First-principles data

crystal, system, theory, remark, thermodynamic energy threshold E_thr at 0 K [eV]
the gas-phase dissociative ionization e⁻ + Zr(OMe)4(OH2) → Zr(OMe)4⁺ + H2O + 2 e⁻, -, r2SCAN-D4//ωB97X-D3(BJ), not checked against measurements, 9.08
ion-pair production in the gas phase (e + AsFCl → AsF⁺ + Cl⁻ + e), -, PBE0-D3(BJ)//ωB97X-D3(BJ), not checked against measurements, 9.23
V–Cl bond cleavage on electron attachment to gas-phase VCl giving Cl⁻ and neutral V, -, r2SCAN-D4//ωB97X-D3(BJ), not checked against measurements; a ground state's spin is unsure, 1.37
gas-phase dissociative electron attachment e⁻ + SbH2(NHMe) → SbH(NHMe) + H⁻, -, CCSD(T)//ωB97X-D3(BJ), not checked against measurements, 1.99
the gas-phase dissociative electron attachment e⁻ + C2F → C2 + F⁻, parent molecule: fluoroethynyl radical, CCSD(T)//ωB97X-D3(BJ), not checked against measurements, 1.31
the gas-phase dissociative ionization e⁻ + InH2(tBu) → InH(tBu) + H⁺ + 2 e⁻, -, r2SCAN-D4//ωB97X-D3(BJ), not checked against measurements, 16.41
gas-phase dissociative electron attachment e⁻ + InMe3(CO) → InMe3⁻ + CO, -, ωB97M-V//ωB97X-D3(BJ), not checked against measurements, -0.04
"gas-phase electron–WOBr collision process yielding the WO⁺ fragment ion, a neutral Br atom and 2 free electrons", -, PBE0-D3(BJ)//ωB97X-D3(BJ), not checked against measurements, 11.84
the gas-phase dissociative electron attachment e⁻ + SiMe2(OtBu) → SiMe(OtBu) + CH3⁻, -, B2GP-PLYP-D3(BJ)//ωB97X-D3(BJ), not checked against measurements, 2.25
dissociative electron attachment to gas-phase WF5(OH) producing WF5⁻ and OH, -, ωB97M-V//ωB97X-D3(BJ), not checked against measurements, 1.65
the gas-phase dissociative ionization e⁻ + GaCl(NH2)2 → Ga(NH2)2 + Cl⁺ + 2 e⁻, -, B2GP-PLYP-D3(BJ)//ωB97X-D3(BJ), not checked against measurements, 17.44
electron-impact dissociative attachment of CF3SO3H gas forming CF3SO3 and H⁻, parent molecule: trifluoromethanesulfonic acid, r2SCAN-D4//ωB97X-D3(BJ), not checked against measurements, 3.59
gas-phase ion-pair formation e⁻ + FeCpEt(CO) → FeEt(CO)⁺ (rearranged) + Cp⁻ + e⁻, -, ωB97M-V//ωB97X-D3(BJ), not checked against measurements; a ground state's spin is unsure; spin-contaminated, 8.32
the gas-phase dissociative ionization e⁻ + SnHCl3 → SnHCl2 + Cl⁺ + 2 e⁻, -, ωB97M-V//ωB97X-D3(BJ), not checked against measurements, 16.73
"dissociative ionization channel e⁻ + Si(O)H(OH) → Si(O)H⁺ + OH + 2e⁻ (gas phase, rearranged cation)", -, PBE0-D3(BJ)//ωB97X-D3(BJ), not checked against measurements, 11.61
gas-phase dissociative electron attachment e⁻ + BH2(NHMe) → BH(NHMe) + H⁻, -, B2GP-PLYP-D3(BJ)//ωB97X-D3(BJ), not checked against measurements, 3.94
gas-phase ion-pair formation e⁻ + Zr(OEt)2 → Zr(OEt)⁺ + OEt⁻ + e⁻, -, r2SCAN-D4//ωB97X-D3(BJ), not checked against measurements; a ground state's spin is unsure, 9.02
the gas-phase dissociative electron attachment e⁻ + MoCl4(NCMe)2 → MoCl3(NCMe)2⁻ (as loosely held pieces) + Cl, NCMe: acetonitrile, B2GP-PLYP-D3(BJ)//ωB97X-D3(BJ), not checked against measurements, 1.34
gas-phase dissociative electron attachment e⁻ + SeH(OiPr) → SeH⁻ + OiPr, -, CCSD(T)//ωB97X-D3(BJ), not checked against measurements, 0.15
the gas-phase dissociative ionization e⁻ + Ti(OiPr)3 → Ti(OiPr)2 + OiPr⁺ (rearranged) + 2 e⁻, -, B2GP-PLYP-D3(BJ)//ωB97X-D3(BJ), not checked against measurements, 10.36
gas-phase dissociative ionization e⁻ + PMe2Ph → PMe2⁺ + Ph + 2 e⁻, -, r2SCAN-D4//ωB97X-D3(BJ), not checked against measurements, 11.31
gas-phase dissociative ionization e⁻ + MoEtCl → MoCl⁺ + C2H5 + 2 e⁻, -, CCSD(T)//ωB97X-D3(BJ), not checked against measurements, 10.70
Cl⁺ fragment ion production via e⁻ + YCl3 → YCl2 + Cl⁺ + 2e⁻ in the gas phase, -, ωB97M-V//ωB97X-D3(BJ), not checked against measurements, 18.33
gas-phase dissociative ionization e⁻ + BMeBr2 → BBr2 + CH3⁺ + 2 e⁻, -, PBE0-D3(BJ)//ωB97X-D3(BJ), not checked against measurements, 14.36
the gas-phase dissociative ionization e⁻ + nBuSH → CH2CH2SH + C2H5⁺ + 2 e⁻, parent molecule: 1-butanethiol, ωB97M-V//ωB97X-D3(BJ), not checked against measurements, 11.68
gas-phase dissociative electron attachment e⁻ + Ti(NHMe)(OMe)3 → Ti(OMe)3 + NHMe⁻, -, r2SCAN-D4//ωB97X-D3(BJ), not checked against measurements, 2.96
the gas-phase dissociative ionization e⁻ + RuCp(CO)2 → Ru(CO)2 + Cp⁺ + 2 e⁻, -, ωB97M-V//ωB97X-D3(BJ), not checked against measurements, 12.48
the gas-phase dissociative electron attachment e⁻ + MoCl2(OH) → MoCl2⁻ + OH, -, B2GP-PLYP-D3(BJ)//ωB97X-D3(BJ), not checked against measurements, 1.95
gas-phase dissociative ionization e⁻ + nPrCHO → CH3CH2CHCHO⁺ (rearranged) + H + 2 e⁻, parent molecule: butanal, ωB97M-V//ωB97X-D3(BJ), -, 10.58
dissociative ionization of gaseous TaCl(NH2) by electron impact to give TaCl + NH2⁺ + 2 e⁻, -, ωB97M-V//ωB97X-D3(BJ), not checked against measurements; a ground state's spin is unsure; spin-contaminated, 15.70
gas-phase dissociative ionization e⁻ + HiPr-amd → (CH3)2CHNC(CH3)NH⁺ (rearranged) + iPr + 2 e⁻, "parent molecule: N,N'-diisopropylacetamidine", B2GP-PLYP-D3(BJ)//ωB97X-D3(BJ), this method's mean absolute error is over its lab check's limit, 8.97
gas-phase dissociative electron attachment e⁻ + WCl5(OEt) → WCl4(OEt) + Cl⁻, -, PBE0-D3(BJ)//ωB97X-D3(BJ), not checked against measurements, -1.15